{"compound": "amorphous In-Ga mixed oxide with a molar In-to-Ga ratio of 3:1", "system": "O atom (bonded to 4 In; 3.44 Å from the defect) at an O vacancy (charge 0; the missing O was bonded to 3 In and 1 Ga; nearest metals In at 1.8 Å, In at 2.0 Å, Ga at 2.1 Å, In at 2.7 Å and Ga at 3.7 Å)", "method": "r2SCAN", "remark": "such values missed their lab check; a learned potential made the glass; it may ionize in a larger cell", "¹⁷O C_Q [MHz]": -3.35, "asymmetry parameter of the nuclear quadrupole interaction": 0.56}